Calculated properties

P21/c Ba3P14(010) on Fm-3m NaF(100); r²SCAN+rVV10 with HSE06 band edges; valence offset (film less substrate): 3.85 eV; conduction offset (film less substrate): -2.55 eV
zinc-blende ZnTe(110)/cubic NaBr(100) heterostructure; r²SCAN+rVV10 with HSE06 band edges; valence offset (film less substrate): 2.26 eV; conduction offset (film less substrate): -1.05 eV
F-43m ZnS(110) on R-3m Sb2Te3(0001); r²SCAN+rVV10 with HSE06 band edges; valence offset (film less substrate): -1.77 eV; conduction offset (film less substrate): 1.43 eV
rhombohedral TlBiS2(0001)/rhombohedral Sb2Te2Se(0001) heterostructure; r²SCAN+rVV10 with HSE06 band edges; valence offset (film less substrate): 0.393 eV; conduction offset (film less substrate): 0.583 eV
rhombohedral Ga2O3(0001)/rhombohedral ZnGeO3(0001) heterostructure; r²SCAN+rVV10 with HSE06 band edges; valence offset (film less substrate): 0.409 eV; conduction offset (film less substrate): 0.580 eV
eulytite-type Bi4Ge3O12(110)/rhombohedral NaYS2(10-11) heterostructure; r²SCAN+rVV10 with HSE06 band edges; valence offset (film less substrate): -1.67 eV; conduction offset (film less substrate): -0.270 eV
cubic ErAuSn(100)/cubic NaBr(100) heterostructure; r²SCAN+rVV10 with HSE06 band edges (remark: 4f levels left out); valence offset (film less substrate): 4.35 eV; conduction offset (film less substrate): -0.959 eV
rock-salt MgO(100)/cubic Si(100) heterostructure; r²SCAN+rVV10 with HSE06 band edges; valence offset (film less substrate): -3.72 eV; conduction offset (film less substrate): 1.86 eV
Fm-3m AgBr(111) on F-43m InP(111)A, fit 4; r²SCAN+rVV10 with HSE06 band edges; valence offset (film less substrate): -0.746 eV; conduction offset (film less substrate): -0.184 eV
P63mc MgTe(11-20) on F-43m SiC(110); r²SCAN+rVV10 with HSE06 band edges; valence offset (film less substrate): 0.327 eV; conduction offset (film less substrate): 1.22 eV
trigonal CaCd2P2(0001)/hexagonal MoTe2(0001) heterostructure; r²SCAN+rVV10 with HSE06 band edges; valence offset (film less substrate): 0.718 eV; conduction offset (film less substrate): 1.13 eV
orthorhombic YAlO3(001)/pyrochlore La2Zr2O7(110) heterostructure; r²SCAN+rVV10 with HSE06 band edges; valence offset (film less substrate): -0.457 eV; conduction offset (film less substrate): 1.35 eV
cubic K2PtCl6(111)/cubic Cs2TeBr6(111) heterostructure; r²SCAN+rVV10 with HSE06 band edges; valence offset (film less substrate): -1.23 eV; conduction offset (film less substrate): -0.741 eV
rock-salt KH(110)/tetragonal CuInS2(110) heterostructure; r²SCAN+rVV10 with HSE06 band edges; valence offset (film less substrate): -1.96 eV; conduction offset (film less substrate): 1.36 eV
tetragonal ZrO2(001)/scheelite-type HfGeO4(001) heterostructure; r²SCAN+rVV10 with HSE06 band edges; valence offset (film less substrate): 0.222 eV; conduction offset (film less substrate): -0.329 eV
rhombohedral KLaO2(10-14)/rhombohedral Al2O3(11-23) heterostructure; r²SCAN+rVV10 with HSE06 band edges; valence offset (film less substrate): 0.898 eV; conduction offset (film less substrate): -2.17 eV